DFT results

GaMgPd2 [P63/mmc] was studied in r2SCAN+D3(BJ)-ATM, where its D(E) averaged from about 0.2 eV below to about 0.2 eV above EF equals 0.401 states/eV per atom.
HfSe2Te2Zr [Cm] was studied in r2SCAN+D3(BJ), where its D(E) averaged from about 0.2 eV below to about 0.2 eV above EF equals 0.101 states/eV per atom.
Ti3Mn2Fe [P4/mmm] (+1.5% biaxial strain in the (001) plane) was studied in PBEsol+SOC, where its D(E) averaged from about 0.2 eV below to about 0.2 eV above EF equals 0.831 states/eV per atom, its maximum local spin moment equals 0.789 Bohr magnetons and its maximum on-site orbital magnetic moment (absolute value) equals 0.011 Bohr magnetons.
Within MN12-SX, hexagonal Si2Y (+1.6% uniaxial strain along [0001]) is found to have a D(E) averaged from about 0.2 eV below to about 0.2 eV above EF of 0.581 states/eV per atom and a ⟨vF⟩ of 7.097 10⁵ m/s.
BaAs2 [P21/m] was studied in DFT (LDA), where its D(E) averaged from about 0.2 eV below to about 0.2 eV above EF equals 0.180 states/eV per atom.
Ge2Rh3Sc3Si [P-62m] was studied in hybrid DFT (HSE06), where its D(E) averaged from about 0.2 eV below to about 0.2 eV above EF equals 0.238 states/eV per atom.
Within HSE12, GaYZn [P63mc] (at 4 GPa) is found to have a D(E) averaged from about 0.2 eV below to about 0.2 eV above EF of 0.093 states/eV per atom.
Within r2SCAN-L, Ag4PdY [R3m] is found to have a D(E) averaged from about 0.2 eV below to about 0.2 eV above EF of 0.558 states/eV per atom.
Within optB88-vdW, Cu3Rh2 [R-3m] (+1.5% biaxial strain in the (0001) plane, other dimensions held) is found to have a D(E) averaged from about 0.2 eV below to about 0.2 eV above EF of 0.932 states/eV per atom.
Hf2SSe2Te [P3m1] was studied in rVV10, where its D(E) averaged from about 0.2 eV below to about 0.2 eV above EF equals 0.194 states/eV per atom, its VRH shear modulus G equals 18.73 GPa, its aggregate Young's modulus Y (VRH) equals 47.41 GPa, its elastic stiffness constant C11 equals 100.2 GPa, its elastic stiffness constant C12 equals 22.72 GPa and its elastic stiffness constant C13 equals 11.91 GPa.
Within LAK, As2La3Se [Immm] is found to have a D(E) averaged from about 0.2 eV below to about 0.2 eV above EF of 0.300 states/eV per atom.
Within DFT (LDA), TiNbSi2As2 [P4mm] is found to have a D(E) averaged from about 0.2 eV below to about 0.2 eV above EF of 0.301 states/eV per atom.
Cu2Hf2Pd [I4/mmm] was studied in HSE03, where its D(E) averaged from about 0.2 eV below to about 0.2 eV above EF equals 0.774 states/eV per atom.
Ag2Te2S [C2/m] was studied in hybrid DFT (HSE06), where its D(E) averaged from about 0.2 eV below to about 0.2 eV above EF equals 0.414 states/eV per atom.
Within LDA+SOC, Hf3SSe4Te [P3m1] (+0.5% uniaxial strain along [11-20]) is found to have a D(E) averaged from about 0.2 eV below to about 0.2 eV above EF of 0.189 states/eV per atom.
Within SCAN, Ru2Al3 [P-3m1] is found to have a D(E) averaged from about 0.2 eV below to about 0.2 eV above EF of 0.334 states/eV per atom.